{"compound": "SiO2(101) (α-cristobalite, 4.9 single silanols/nm²)", "system": "band of the O-H stretch of OH bonded to Si (the lower in wavenumber of 2 such; 2 modes per cell) at the reacting site after the step O-HfCl3* + Me2NNH2 → O-HfCl2(NHNMe2)* + HCl (earlier: HfCl4 binds at O-H and loses Cl as HCl), 1.6 nm² cell", "method": "r2SCAN+rVV10", "remark": "not checked against measurements; the product may have lower forms", "per-cell infrared absorption intensity for light polarized normal to the surface [km/mol]": 23}
{"compound": "Ru(0001) with 0.25 ML of O in hcp hollows, (2×2)", "system": "band of the antisymmetric N-C stretch of CH3 bonded to N (mixed with the rock of CH3 bonded to N; the higher in wavenumber of 2 such; 2 modes per cell) at the reacting site after the step Hf(NMe2)4 → Hf(NMe2)3* + NMe2*, 1.0 nm² cell", "method": "DFT (PBEsol)", "remark": "not checked against measurements; the product may have lower forms", "per-cell infrared absorption intensity for light polarized normal to the surface [km/mol]": 6.8}
{"compound": "a-InGaZnO4 (6.9 OH/nm²)", "system": "band of the O-H stretch of hydrogen-bonded OH bonded to two Zn (the higher in wavenumber of 2 such; one mode per cell) at the reacting site after the step O-MoO2Cl* + H2O → O-MoO2(OH)* + HCl (earlier: MoO2Cl2 binds at O-H and loses Cl as HCl), 1.2 nm² cell", "method": "DFT (PBEsol)", "remark": "not checked against measurements; one small patch, and a learned potential made the glass; the product may have lower forms; rough, from few k-points", "in-plane infrared intensity Ix + Iy per cell [km/mol]": 340}
{"compound": "Cl-terminated Si(001)-(2×1)", "system": "band of the symmetric Si-Cl stretch of Cl bonded to Si (mixed with the Ge-Si stretch of Si bonded to three Cl and Ge; one mode per cell) at the reacting site after the step SiCl2(g) + Cl* → SiCl3* (at a surface Ge atom next to Si), 2.4 nm² cell", "method": "rev-vdW-DF2", "remark": "not checked against measurements; the product may have lower forms", "per-cell infrared absorption intensity for light polarized normal to the surface [km/mol]": 17}
{"compound": "(NH2 + H)/GaN(10-10) at full coverage (one NH2 atop each surface Ga, one H atop each surface N)", "system": "band of the scissor of NH2 bonded to Ga (2 modes per cell) at the reacting site before the step N-H* + SiMe3(NMe2) → N-SiMe3* + HNMe2, 1.0 nm² cell", "method": "DFT (PBEsol)", "remark": "not checked against measurements", "per-cell infrared absorption intensity for light polarized normal to the surface [km/mol]": 18}
{"compound": "β-Si3N4(0001) surface terminated with 6.0 OH and 6.0 NH per nm²", "system": "band of the bend of NH bonded to two Si (mixed with the torsion of OH bonded to Si; the lower in wavenumber of 2 such; 2 modes per cell) at the reacting site before the step O-H* + HfCl4 → O-HfCl3* + HCl, 1.5 nm² cell", "method": "HSE06-D3(BJ)", "remark": "not checked against measurements", "per-cell infrared absorption intensity for light polarized normal to the surface [km/mol]": 4.4}
{"compound": "hydroxylated monoclinic HfO2(001), with 7.6 bridging OH per nm²", "system": "band of the Hf-Cl stretch of Cl bonded to Hf (mixed with the Hf-O stretch of OH bonded to two Hf; one mode per cell) at the reacting site before the step O-H* + (O)2HfCl2* → (O)3HfCl* + HCl (earlier: HfCl4 binds at O-H and loses Cl as HCl, then the grafted group loses Cl as HCl to another O-H; one surface proton had also moved), 1.1 nm² cell", "method": "r2SCAN+rVV10", "remark": "not checked against measurements; less sure, as it couples to atoms that were held", "per-cell infrared absorption intensity for light polarized normal to the surface [km/mol]": 14}